Simulation summary

Task: estimate the GGA-PBEsol result for perovskite gadolinium manganite(001) (slab thickness = 10.6 Å) (remark: not the ground state).
Answer: mean nearest-neighbour distance 1.994 Å, film thickness (nucleus to nucleus) 9.593 Å and minimum distance between any two atoms 1.873 Å

Q: What does r²SCAN give for the (112̄0) face of HfPd₂P₂ (hafnium palladium phosphide) (P3̄m1) (slab thickness = 5.8 Å)?
A: The mean nearest-neighbour distance is 2.385 Å, the film thickness (nucleus to nucleus) is 4.053 Å and the minimum distance between any two atoms is 2.290 Å.

Q: What does HSE06 give for the (001) face of BeTlBr₃ (beryllium thallium bromide) (C2/m) (slab thickness = 10.8 Å)?
A: The mean nearest-neighbour distance is 2.377 Å, the film thickness (nucleus to nucleus) is 8.511 Å and the minimum distance between any two atoms is 2.130 Å.

Q: What does r²SCAN give for the (001) surface of Ca2RuSi2 (C2/m) (8.8 Å film)?
A: The mean nearest-neighbour distance is 2.605 Å, the film thickness (nucleus to nucleus) is 7.358 Å and the minimum distance between any two atoms is 2.357 Å.

Task: estimate the GGA-PBEsol result for Gd₂SCl₄(001) (C2/c) (slab thickness = 10.3 Å).
Answer: mean nearest-neighbour distance 2.634 Å, film thickness (nucleus to nucleus) 13.65 Å and minimum distance between any two atoms 2.451 Å

Q: What does r²SCAN give for the (100) surface of Ga2BAs3 (I-4m2) (9.4 Å film)?
A: The mean nearest-neighbour distance is 2.260 Å, the film thickness (nucleus to nucleus) is 8.275 Å and the minimum distance between any two atoms is 2.035 Å.

Task: estimate the r²SCAN result for the (100) surface of VFePt2 (Pmmn) (8.6 Å film) (remark: doubtful).
Answer: mean nearest-neighbour distance 2.610 Å, film thickness (nucleus to nucleus) 6.558 Å and minimum distance between any two atoms 2.589 Å

Q: What does r²SCAN give for the (100) surface of Cu5Al2Si (I4/mmm) (7.5 Å film)?
A: The mean nearest-neighbour distance is 2.437 Å.

Q: What does GGA-PBEsol give for L10 FeNi(110) (slab thickness = 7.0 Å)?
A: The mean nearest-neighbour distance is 2.431 Å, the film thickness (nucleus to nucleus) is 5.217 Å and the minimum distance between any two atoms is 2.422 Å.

Task: estimate the r²SCAN result for CuI₂Br(110) (P2₁/m) (slab thickness = 11.2 Å).
Answer: mean nearest-neighbour distance 2.457 Å, film thickness (nucleus to nucleus) 11.21 Å and minimum distance between any two atoms 2.278 Å

Task: estimate the r²SCAN result for intermetallic Mg₂Ga₂Al₃(100) (C2/m) (slab thickness = 9.4 Å).
Answer: mean nearest-neighbour distance 2.671 Å, film thickness (nucleus to nucleus) 7.874 Å and minimum distance between any two atoms 2.581 Å

Task: estimate the r²SCAN result for intermetallic Nb₃Rh₇(100) (C2/m) (slab thickness = 6.9 Å).
Answer: mean nearest-neighbour distance 2.573 Å, film thickness (nucleus to nucleus) 5.171 Å and minimum distance between any two atoms 2.535 Å

Task: estimate the r²SCAN result for the (110) surface of Hf2Nb2CN3 (P2/m) (5.3 Å film).
Answer: mean nearest-neighbour distance 2.126 Å, film thickness (nucleus to nucleus) 4.054 Å and minimum distance between any two atoms 2.069 Å

Q: What does r²SCAN give for intermetallic Ti₃Ru₄Zn(112̄0) (R3̄m) (slab thickness = 10.7 Å)?
A: The mean nearest-neighbour distance is 2.553 Å, the film thickness (nucleus to nucleus) is 8.830 Å and the minimum distance between any two atoms is 2.480 Å.

Q: What does GGA-PBEsol give for intermetallic IrCo₅(101̄0) (P6̄2m) (slab thickness = 11.3 Å)?
A: The mean nearest-neighbour distance is 2.428 Å, the film thickness (nucleus to nucleus) is 9.882 Å and the minimum distance between any two atoms is 2.339 Å.

Q: What does r²SCAN give for intermetallic V₂WRh(110) (P4/mmm) (slab thickness = 4.3 Å)?
A: The mean nearest-neighbour distance is 2.470 Å, the film thickness (nucleus to nucleus) is 1.989 Å and the minimum distance between any two atoms is 2.465 Å.

Task: estimate the HSE06 result for the (11-20) surface of MgLa2SnO6 (R-3) (5.7 Å film).
Answer: mean nearest-neighbour distance 2.055 Å, film thickness (nucleus to nucleus) 5.047 Å and minimum distance between any two atoms 1.958 Å

Q: What does r²SCAN give for the (010) face of HfPtSi₂ (hafnium platinum silicide) (Pmn2₁) (slab thickness = 5.7 Å)?
A: The mean nearest-neighbour distance is 2.459 Å, the film thickness (nucleus to nucleus) is 5.269 Å and the minimum distance between any two atoms is 2.373 Å.

Task: estimate the r²SCAN result for silver fluoride(101̄0) (P6₃/mmc) (slab thickness = 10.6 Å).
Answer: mean nearest-neighbour distance 2.382 Å, film thickness (nucleus to nucleus) 9.086 Å and minimum distance between any two atoms 2.327 Å

Q: What does GGA-PBEsol give for CmAs(001) (Fm3̄m) (slab thickness = 5.8 Å)?
A: The mean nearest-neighbour distance is 2.871 Å, the film thickness (nucleus to nucleus) is 3.015 Å and the minimum distance between any two atoms is 2.871 Å.

Task: estimate the r²SCAN result for intermetallic Co₈Sn(101) (I4/mmm) (slab thickness = 9.7 Å).
Answer: mean nearest-neighbour distance 2.373 Å, film thickness (nucleus to nucleus) 8.384 Å and minimum distance between any two atoms 2.290 Å

Q: What does r²SCAN give for the (010) surface of WCrO4 (Cmmm) (13.4 Å film) (remark: not the ground state)?
A: The mean nearest-neighbour distance is 1.930 Å, the film thickness (nucleus to nucleus) is 12.75 Å and the minimum distance between any two atoms is 1.901 Å.

Task: estimate the HSE06 result for scandium niobate(110) (C2/c) (slab thickness = 9.0 Å).
Answer: mean nearest-neighbour distance 1.914 Å, film thickness (nucleus to nucleus) 8.283 Å and minimum distance between any two atoms 1.818 Å

Q: What does GGA-PBEsol give for a slab model of the (112̄0) surface of intermetallic ScInAl (≈14 Å thick, Al → Cd substitution at the outermost Al sites)?
A: The mean nearest-neighbour distance is 2.840 Å, the thickness t measured between outermost atomic centres is 12.44 Å and the substituent–host nearest-neighbor distance in the film is 2.883 Å.